First-principles data

- Mg2CrMn3S8 in R-3m, rhombohedral, P at the S position (next to 1 Mg and 3 Mn), 1 in every 16 substituted: r2SCAN+rVV10 ΔE_sub 1.53 eV
- In2S3 in Pbam, orthorhombic, Se at the S position (site 2 of 3), 1 in every 24 substituted: r2SCAN+D3(BJ) ΔE_sub 0.22 eV
- V in Im-3m, cubic, substitutional Ni atom, 1 in every 32 substituted: DFT (PBEsol) ΔE_sub -0.60 eV
- β-Mn-type Mo3Al2C, In at the Al position, 1 in every 8 substituted: DFT-LDA (remark: doubtful: it includes the strain energy of another functional's geometry) ΔE_sub 1.05 eV